Computed values

amorphous SiO2 with 4.1 OH per nm², reaction O-H* + Hf(OiPr)4 → O-Hf(OiPr)3* + iPrOH (Hf(OiPr)4 = tetraisopropoxohafnium) at a full inhibitor layer of acetic acid (bound by AcOH + OH* → C2H3O2* + H2O; 3.4 per nm²), less one molecule per cell,, 1.45 nm² cell, gas at 10 Pa; transition-state theory on rev-vdW-DF2//r2SCAN+rVV10 (remark: not checked against measurements; an unconfirmed saddle; one patch of a glass that a learned potential made; the separated products may be too high; the slab has a lower form; with estimated vibrations); common logarithm of the net per-site reaction rate in s⁻¹ at 150 °C, competition from other reactions ignored 4.1; common logarithm of the net per-site reaction rate in s⁻¹ at 250 °C, competition from other reactions ignored 3.3; common logarithm of the net per-site reaction rate in s⁻¹ at 350 °C, competition from other reactions ignored 2.1